r2SCAN gives Pt$_{3}$Ti$_{2}$Sc in P2/m a Ti–Pt nearest-neighbor distance of 2.67 angstrom and a Sc–Pt nearest-neighbor distance of 2.74 angstrom.

r2SCAN predicts that Tl$_{3}$Sm$_{5}$ in I4/mcm has a nearest-neighbour spacing d(Sm–Sm) of 3.12 angstrom, a nearest-neighbour spacing d(Tl–Tl) of 3.12 angstrom and a Sm–Tl nearest-neighbor distance of 3.21 angstrom.

r²SCAN+rVV10 predicts that C$_{13}$H$_{8}$Br$_{2}$O in Ccc2 has a C–H nearest-neighbor distance of 1.08 angstrom, a C–O nearest-neighbor distance of 1.23 angstrom, a nearest-neighbour spacing d(C–C) of 1.39 angstrom and a C–Br nearest-neighbor distance of 1.89 angstrom.

r2SCAN predicts that Sn$_{2}$Sr$_{6}$N in P$\bar{3}$m1 has a Sr–N nearest-neighbor distance of 2.56 angstrom and a Sr–Sn nearest-neighbor distance of 3.64 angstrom.

r2SCAN gives PtIrRuNi in P4mm a Ni–Ir nearest-neighbor distance of 2.61 angstrom, a Ru–Ir nearest-neighbor distance of 2.63 angstrom and a Ni–Pt nearest-neighbor distance of 2.65 angstrom.

r²SCAN+rVV10 predicts that Sr$_{3}$SbAs$_{2}$ in P$\bar{6}$2m has a nearest-neighbour spacing d(As–As) of 2.61 angstrom, a nearest-neighbour spacing d(Sb–Sb) of 2.84 angstrom and a Sr–As nearest-neighbor distance of 3.12 angstrom.

r2SCAN gives Rb2BaP2O7 in R32 a P–O nearest-neighbor distance of 1.52 angstrom, a Ba–O nearest-neighbor distance of 2.66 angstrom and a Rb–O nearest-neighbor distance of 2.94 angstrom.

r2SCAN gives NZP-type CaHf$_{4}$P$_{6}$O$_{24}$ a P–O nearest-neighbor distance of 1.52 angstrom, a Hf–O nearest-neighbor distance of 2.01 angstrom and a Ca–O nearest-neighbor distance of 2.45 angstrom.

r²SCAN+rVV10 gives PaHg$_{2}$Cs$_{3}$Se$_{6}$ in C2/m a Hg–Se nearest-neighbor distance of 2.50 angstrom, a Pa–Se nearest-neighbor distance of 2.65 angstrom and a Cs–Se nearest-neighbor distance of 3.45 angstrom.

r²SCAN+rVV10 predicts that PtBiTe in P2$_{1}$/m has a Pt–Te nearest-neighbor distance of 2.68 angstrom and a Bi–Pt nearest-neighbor distance of 2.77 angstrom.

r2SCAN gives Sn$_{2}$Ga$_{2}$SrBa$_{2}$ in Immm a nearest-neighbour spacing d(Ga–Ga) of 2.40 angstrom, a Ga–Sn nearest-neighbor distance of 2.73 angstrom, a Ba–Sn nearest-neighbor distance of 3.55 angstrom and a Sr–Ga nearest-neighbor distance of 3.62 angstrom.

r²SCAN+U gives Na2CoCl4 in #62 a Co–Cl nearest-neighbor distance of 2.27 angstrom and a Na–Cl nearest-neighbor distance of 2.76 angstrom.